{"formula": "Al(N(CH3)2)I2 adsorbed on Al/Cu-terminated η2-CuAl(001) (axes b < c < a)", "xc": "RPBE//rev-vdW-DF2", "remark": "the same calculation in rev-vdW-DF2 missed its lab check", "Ead (negative = bound) [eV]": -1.48, "ΔEf (vs. Al(s), CH4(g), NH3(g), HI(g), H2(g)) [eV]": -1.29}
{"formula": "SiCl3N(C(CH3)(NCH3))(CH3) adsorbed on NiSi(010) with mixed Ni/Si termination (lattice axes ordered b < a < c)", "xc": "rev-vdW-DF2", "remark": "this method missed its lab check; a lower, chelated state may have been missed", "Ead (negative = bound) [eV]": -1.66, "formation energy against CH4(g), NH3(g), SiH4(g), HCl(g) and H2(g) [eV]": -0.20}